beta-Ga2O3 (space group C2/m), Cl on O's site next to Li on Ga's site, charge +1, spin 1, on the Ga site with 4 O at a mean 1.84 Å and the O site with 3 Ga at a mean 1.91 Å, about Cs symmetry, nucleus: Ga with 6 O at 1.93 to 2.07 Å, 1.99 Å from the atom with the most spin, mean of 2 alike by HSE06 hybrid DFT (remark: the isotropic part lacks core polarization) => ⁶⁹Ga principal hyperfine coupling constant (smallest in magnitude) -28.7 MHz, intermediate-magnitude principal value of the ⁶⁹Ga hyperfine tensor -28.8 MHz, ⁶⁹Ga A-tensor eigenvalue of largest magnitude -29.5 MHz